DFT results

Calculations on gaseous AlMe(Me-amd)⁺ (singlet, cation of: (N,N'-dimethylacetamidinato)(methyl)aluminium) with ωB97X-D3(BJ) yield a zero point energy (ZPE) of 4.616 eV. Calculations on scission of surface-bound CF3C(O)CC(CF3)O into surface-bound CC(CF3)O and CF3CO on Ir(111) with optB88-vdW//rev-vdW-DF2 (remark: the same calculation in rev-vdW-DF2 missed its lab check) yield an energy barrier for the surface reaction from the adsorbed initial state of 0.70 eV. With ωB97M-V/SMD//B3LYP-D4, we obtain for TS2 (Al(OH)2(H2O)-OAl(OH)2(H2O) + H3PO4, Al–O cleavage, Al2O3 cluster model, aq.) (3 further explicit waters, etchant at 1 mol/L, a path on which the metal first binds the new group; at this point: Al-O breaks) a Wiberg bond index of the Al–O bond to the leaving group of 0.07, an intrinsic atomic orbital (IAO) charge on the Al center of 1.56 e and a net atomic charge of the leaving O from IAO population analysis of -0.97 e. Calculations on EtCOOH adsorbed on Si(100)-(2×1), with one Cl on each dimer atom (coverage 0.85 per nm², reacted: 1 of its O on 1 Si, 1 of its C on 1 Si, inserted into a surface bond, and in the surface 1 Si-Si bond opened) with rev-vdW-DF2//r2SCAN+rVV10 (remark: not checked against measurements; other products may be lower) yield an energy of reactive adsorption from the gas phase, negative for exothermic adsorption of -0.19 eV. Calculations on InP (F-43m) with Ge on 6.25% of the P sites (1.2×10²¹ cm⁻³) (periodic array of neutral dopants, at the undoped r2SCAN+rVV10 lattice, site symmetry -43m) with r²SCAN (remark: not checked against measurements) yield an average Ge nearest-neighbor distance of 2.574 Å, a displacement Δr of Ge relative to the host lattice site of 0.00 Å and a mean undoped-host bond length at the substitution site of 2.549 Å. With r²SCAN, we obtain for antipolar orthorhombic (Pbca) ZrO2 with Ce on 12.5% of the cation sites, with the dopants filling adjacent cation planes in turn, normal to the polar phase's a axis (unstrained Zr28Ce4O64 supercell) a pseudocubic short-axis length of 5.099 Å, a second-longest pseudocubic lattice parameter of 5.143 Å and a longest pseudocubic lattice constant of 5.311 Å. With ωB97M(2)//PBE0-D3(BJ), we obtain for the gas-phase reaction GaH2(OMe) → GaH + MeOH (remark: not checked against measurements) a 298 K reaction enthalpy of 131.9 kJ mol⁻¹. With HSE06 ΔSCF on r2SCAN+rVV10 geometries, we obtain for a surface Al atom (bonded to F and 3 O; 1.6 Å below the adsorbate-free surface's top heavy atom) beside intact adsorbed HF on F/a-Al2O3 at 7.2 F atoms nm⁻² (θ = 0.90 nm⁻²) (remark: its lab check passed, but had no case like this; one small patch, and a learned potential made the glass; the surface is metastable, as it has a lower form; its calibration, in a metal, may not carry over; at best metastable, as a reacted form is lower; a bond of the surface opens) an Al 2p3/2 core-level binding energy (CLBE, from the surface's pre-adsorption vacuum level, aligned to one measured peak) of 81.07 eV. Calculations on the Σ33 (714)[11-2] symmetric tilt grain boundary in bcc W with PBEsol + spin-orbit coupling + Landauer transport (remark: the same calculation in r2SCAN missed its lab check) yield an area-specific resistance of 1.52 fΩ m², a ⟨R⟩, average electron reflection probability of 54.3 % and a Landauer G/A of 0.3583 ×10¹⁵ S/m². Calculations on an isolated neutral Sc–Sb atom pair (lowest-energy electronic solution found, vs. two non-interacting atoms) with scalar-relativistic LDA (remark: not checked against measurements) yield an interaction energy at a separation of 0.6 Å of 1029.3 eV, an interaction energy at a separation of 0.7 Å of 600.7 eV, an interaction energy at a separation of 0.8 Å of 374.2 eV, an interaction energy at a separation of 0.9 Å of 244.9 eV, an interaction energy at a separation of 1 Å of 164.3 eV and an interaction energy at a separation of 1.1 Å of 110.7 eV. With r²SCAN, we obtain for Ru (P63/mmc) (in shear on (11-22) along [11-2-3], other stresses relaxed) a shear-induced dilatation at 1.4% shear strain of 0.1 %, a shear-induced dilatation at 3.5% shear strain of 0.2 %, a shear-induced dilatation at 7% shear strain of 0.6 %, a shear-induced dilatation at 10.5% shear strain of 1.1 %, a shear-induced dilatation at 14% shear strain of 1.8 % and a shear-induced dilatation at 17.5% shear strain of 2.5 %. With ωB97X-D3(BJ), we obtain for the TS for the homogeneous vapor-phase exchange of ligands that converts ZrF4 and SiH2Cl2 into ZrClF3 and SiH2ClF (on the singlet potential energy surface) a r(Zr–F) for the bond being broken of 2.17 Å, a Mayer bond order (MBO) of the Zr–F bond being broken of 0.33, a r(Si–Cl) for the bond being broken of 2.41 Å, a Mayer bond order (MBO) of the Si–Cl bond being broken of 0.57, a length of the forming Zr–Cl bond of 2.51 Å and a Mayer bond order of the developing zirconium–chlorine bond of 0.60. With r²SCAN, we obtain for a substitutional Au impurity at the Ga site in InGaZnO4 (IGZO) (P2/m, No. 10) (ordered cations, ground-state configuration in each charge state) (remark: the supercell may bias an open shell's anisotropy; not checked against measurements) a ∂E^f/∂ε_biax, (001) plane, tensile ε > 0, q = +1, E_F = VBM of -65 meV/% and a strain coefficient of the formation energy for uniaxial stress along [100], tension positive, charge state q = +1, E_F = VBM of 25 meV/%. Calculations on a slab model of the orthorhombic Pca21 HfO2 (011) surface (free-standing, 8 cation layers) (polar along c, F⁻ addition (positive face) paired with O-to-F exchange (negative face), 1 of each per cell, in-plane area 37 Å²) with r2SCAN+rVV10 (remark: not checked against measurements) yield a cation sublattice layer spacing L7–L8 (L1 at the positive face of the polarization P) of 1.604 Å. Calculations on the gas-phase dissociative electron attachment e⁻ + SiH3(OSiMe3) → SiH2(OSiMe3) + H⁻ with B2GP-PLYP-D3(BJ)//ωB97X-D3(BJ) (remark: not checked against measurements) yield an E_th (thermochemical, 0 K) of 3.34 eV. With r²SCAN, we obtain for Cu at the Σ9 (221)[1-10] symmetric tilt grain boundary in bcc Mo (substituting for Mo 0.8 Å from the boundary plane, one solute atom per 0.89 nm²) (remark: this method missed its lab check) an E_seg relative to a substitutional site in bulk Mo (negative if bound) of -1.04 eV. With optB88-vdW//rev-vdW-DF2, we obtain for the reaction Ti(NH3)CpCl3* → TiCpCl3* + NH3* on N/Ti-terminated TiN(100) (remark: this method puts whole depositions too far uphill) an energy of reaction with all species adsorbed separately of 0.06 eV. Calculations on the reaction MoCl4* + H2 → MoHCl3* + HCl on hydroxylated monoclinic ZrO2(-111), with 4.5 bridging OH per nm², carrying the product of MoCl5 → MoCl4* + Cl* (1.33 nm² supercell, gas pressure 10 Pa) with transition-state theory on rev-vdW-DF2//r2SCAN+rVV10 (remark: not checked against measurements; an unconfirmed saddle; the precursor's own reaction is doubtful; the reference surface relaxed to a lower form; with estimated vibrations) yield a log10 of the net rate per site in s⁻¹ at 150 °C, ignoring competing reactions of -13.2, a log10 of the net rate per site in s⁻¹ at 250 °C, ignoring competing reactions of -10.0, a log10 of the net rate per site in s⁻¹ at 350 °C, ignoring competing reactions of -7.9 and a log10 of the net rate per site in s⁻¹ at 450 °C, ignoring competing reactions of -6.3. Calculations on dissociation of adsorbed AlHCl2 into AlHCl* and Cl* on Al-terminated Al3Ti(110) with optB88-vdW//rev-vdW-DF2 (remark: the same calculation in rev-vdW-DF2 missed its lab check) yield an energy barrier for the surface reaction from the adsorbed initial state of 0.33 eV and a transition-state energy relative to the gas-phase reactant of -1.58 eV. Calculations on the etch step *Nb + *F → NbF(g) (the Nb is an adatom, and takes F from the terrace) on (110) surface of niobium carrying 0.8 F per nm² on the terrace (cell area 1.23 nm²) with r2SCAN+rVV10 yield an interatomic Nb-F distance in the activated complex (bond made by the reaction) of 2.45 Å, a Nb-F interatomic distance at the saddle point, shorter of two bonds the reaction breaks of 2.27 Å, a Nb-F distance at the transition state, a bond that the reaction breaks, longer of two of 2.44 Å and a lower bound for the TS imaginary mode (magnitude) of 77 cm-1. With r2SCAN+rVV10, we obtain for a superlattice built from repeated rutile TiO2/HfO2 (100) bilayers (stress-free P2 phase, 3/3 cation-plane repeat, a, b, c directions of ideal rutile) (remark: this method missed its lab check; the cell is polar, so this may be a frozen ferroelectric's response; undoped rutile TiO2 comes out much too soft) a soft-mode frequency (E ∥ a) of 214 cm-1, a soft phonon frequency for polarization along b of 195 cm-1, a polar soft-mode frequency ω_SM along c of 267 cm-1, a relative contribution of the soft mode to the lattice dielectric constant along a of 0.34, a soft-mode share of the b-axis lattice permittivity of 0.67 and a proportion of the ionic dielectric response along c arising from the soft phonon of 0.53. With LDA, we obtain for Ca/Si co-substituted wurtzite AlN with cation-site fractions of 12.5% Ca and 12.5% Si (fully relaxed, one Al36Ca6Si6N48 SQS, lowest unconstrained polarization switching pathway found for 48 f.u.) (remark: not checked against measurements) a polarization switching barrier of 70.9 meV per formula unit. Calculations on amorphous indium gallium zinc oxide (In:Ga:Zn = 3:1:1 in atomic ratio) with interstitial hydrogen (mean of the values at the individual sites) with HSE06 (relaxed in HSE06) (remark: a learned potential made the glass; not checked against measurements; only 6 of 32 sites gave a value; a larger cell would probably lower r2SCAN's barrier at most sites) yield a lowest elementary-step barrier for H leaving a metal to become a hydroxyl, charge -1 of 0.77 eV. With HSE06 on r2SCAN geometries, we obtain for an O atom (bonded to 2 Ga and 1 Zn at 1.84 to 2.02 Å) in amorphous oxide of Ga and Zn in the atomic ratio 1:1 (non-defective cell, melt-quench realization 1) (remark: such values missed their lab check; a learned potential made the glass) a NQCC C_Q for ¹⁷O of 4.77 MHz.